Calculated properties

According to r²SCAN molecular dynamics, the recoil ejection of Br from the surface of clean amorphous InGaZnO₄ after addition of HBr at 3.4 nm⁻² (outward normal impulse on an outermost bromine atom bound to 1 surface indium atom, recoil energy 4.614 eV, one trajectory in a 1.16 nm² simulation cell at 0 K) (remark: the fragment may still share charge with the slab where its flight was stopped; a learned potential made the glass) has a Br kinetic energy perpendicular to the surface at 155.8 fs of 0.98 eV.
At the r²SCAN molecular dynamics level, the recoil ejection of Br from the surface of reconstructed clean m-HfO₂(001) surface, subsequently with O exchanged for 2 Br (0.9 per nm²) (outward normal impulse on an outermost bromine atom bound to 1 surface hafnium atom, recoil energy 6.005 eV, one trajectory in a 1.06 nm² simulation cell at 0 K) (remark: the fragment may still share charge with the slab where its flight was stopped) shows a Br kinetic energy perpendicular to the surface at 138.26 fs of 1.21 eV.